DFT results

According to HSE06, substitutional N on the O site adjacent to substitutional Li on the Zn site in monoclinic IGZO in P2/m, no. 10 (Ga and Zn ordered in rows, charge +3, spin 1/2, on the O site with 2 Ga and 2 Zn at a mean 1.99 Å, about C1 symmetry, nucleus: Ga with 5 O at 1.86 to 2.12 Å, 3.25 Å from the atom with the most spin) (remark: the isotropic part lacks core polarization) has a smallest-magnitude principal value of the ⁶⁹Ga hyperfine tensor of 23.9 MHz, a middle principal value of A(⁶⁹Ga) by magnitude of 24.0 MHz and a ⁶⁹Ga A-tensor eigenvalue of largest magnitude of 32.7 MHz.
At the HSE06 ΔSCF on r2SCAN+rVV10 geometries level, an O atom (in C2H5O; bonded to C, and to 2 Hf of the surface) of reacted EtOH (split into C2H5O (on Hf) and H (on O)) on bare m-HfO2(001) surface (at a coverage of 0.95/nm²) (remark: its lab check passed, but had no case like this; the surface is metastable, as it has a lower form; other products may be lower) shows an O 1s BE (vs. E_vac of the adsorbate-free surface, one-point calibration to experiment) of 537.23 eV and a XPS chemical shift of O 1s from the substrate component of 1.18 eV.
At the ωB97M-V/SMD//B3LYP-D4 with 12 explicit outer waters plus a DLPNO-CCSD(T) correction found without them level, the aqueous equilibrium [Pt(OH)5(H2O)]⁻ ⇌ [Pt(OH)6]²⁻ + H⁺ (remark: the same calculation in ωB97M-V/SMD missed its lab check; the method's mean absolute error on like measurements is 1.9 log units) shows an acid ionization constant (pK_a) at 25 °C of 7.6.
At the r2SCAN level, Ag migration by the vacancy mechanism in Ir in Fm-3m (on Ir's site, paired with a vacancy of Ir) (remark: this method missed its lab check on differences between solutes) shows a Q with thermal equilibrium vacancies of 4.02 eV and a diffusion activation energy at constant vacancy concentration of 2.36 eV.
At the r2SCAN on r2SCAN+rVV10 geometries level, a surface Cu atom (bonded to 9 Cu, and to I and Sn of the adsorbate; level with the adsorbate-free surface's top heavy atom; one of 2 alike) beside reacted SnI4 (split into I2Sn (on Cu) and 2 × I (on Cu)) on bare Cu(111) (coverage 1.14 per nm²) (remark: other products may be lower) shows a Q_Bader of Cu (ground state) of 0.01 e and a net Bader charge of the core-ionized copper atom, core-hole charge included of 0.52 e.
At the optB88-vdW//rev-vdW-DF2 level, the formation of Al(N(CH3)2)2I* and ScI2* from Al(N(CH3)2)2* and ScI3* on the Al/Sc termination of Al3Sc(111) (remark: this method puts whole depositions too far uphill) shows a ΔE of reaction with adsorbates at infinite separation of 0.78 eV.
According to HSE06 on r2SCAN geometries, the four-layer hexagonal inclusion on (111) in cubic zinc sulfide in F-43m, no. 216 (both interfaces combined, period 50 Å) (remark: not checked against measurements; a shift away from the gap comes only from the repetition) has a computed bandgap narrowing of -0.006 eV, a valence-band offset relative to the perfect crystal (positive when the edge is higher) of 0.011 eV and a ΔEc relative to the perfect crystal (positive = higher in energy) of 0.017 eV.
At the rev-vdW-DF2//r2SCAN+rVV10 level, MoO2Cl2 adsorbed on a full inhibitor layer of trichloro(propyl)silane (bound by Si(nPr)Cl3 → SiC3H7Cl2* + Cl*; 1.7 per nm²), less one molecule per cell, on pristine (100) surface of TiN (1.78 nm² supercell) (remark: not checked against measurements; its electronic state is in doubt) shows an adsorption energy for molecular (undissociated) adsorption, negative if favorable of -3.66 eV.